NiZn2Al6 (P-62m), (10-10) surface, 11.9 Å film
functional: DFT-r2SCAN
mean distance to the nearest neighbour: 2.509 Å
distance between the film's outermost nuclei: 10.30 Å
shortest distance between two atoms: 2.418 Å

HfCuSi2 (P4/nmm), (100) surface plane, 9.1 Å slab
functional: DFT-r2SCAN
mean distance to the nearest neighbour: 2.464 Å
distance between the film's outermost nuclei: 7.540 Å
shortest distance between two atoms: 2.261 Å